Calculations on Hg$_3$Se$_2$S (space group Cm) with GGA-PBEsol yield a highest Γ-point phonon frequency of the simulation cell of 255.8 1/cm.
Calculations on Ac$_2$SeSBr$_2$ (space group P$\bar{4}$m2) with GGA-PBEsol yield a highest Γ-point phonon frequency of the simulation cell of 232.8 1/cm and an enthalpy of mixing ΔH$_{mix}$ from the P4/nmm end members AcSBr and AcSeBr of 11.03 meV/atom.
Calculations on TiSnO4 (space group I-4m2) with HSE yield a highest Γ-point phonon frequency of the simulation cell of 830.1 1/cm and an enthalpy of mixing ΔH$_{mix}$ from the I41/amd end members TiO$_2$ and SnO$_2$ of 41.20 meV/atom.
With MACE-MPA-0 (machine-learned potential), we obtain for CeCo2P2 (space group I4/mmm) a highest Γ-point phonon frequency of the simulation cell of 308.2 1/cm.